Calculated properties

Ge₂STe (space group Cm), [100] axis strained uniaxially by -1.2% | rev-vdW-DF2 (remark: doubtful) | directionally averaged hole effective mass (harmonic mean): 0.208 m_0
As₈Mg₄SiSn₃ (space group P3m1) | PET-OMat-S (machine-learned potential) (remark: without LO-TO splitting) | ω_max(Γ): 388 cm⁻¹
Al₃Co₃TaTi (space group Pmm2) | EAM (force field) (remark: doubtful: it relaxed to a cell whose proportions differ from the given one's by over 8%) | Hill shear modulus: 35.30 GPa | aggregate Young's modulus Y (VRH): 97.65 GPa | isotropic Poisson ratio (VRH): 0.383 | polycrystalline longitudinal sound velocity: 5.176 km/s | transverse sound velocity vt of the polycrystalline aggregate: 2.253 km/s | Debye temperature from elastic constants: 310.5 K
AgF₃Li₂ (space group P-3m1) | PET-MAD-S 1.6 (machine-learned potential) | ΔHf: -2.50 eV per atom